Calculated properties

r2SCAN+rVV10 on rev-vdW-DF2 geometries predicts that an ordered monolayer of the carboxylic acid C5H10O2 (R-COOH → RCOO* + H*, R = butyl, H* on a surface anion) on uncoated hexagonal La2O3 (0001) (2.99 × 10¹⁴ molecules/cm², 2 per cell) (remark: this kind of calculation missed its lab check; such changes were mostly too negative; includes a rearrangement of the surface) has a ΔΦ (vacuum level shift, no band bending) of -0.87 eV.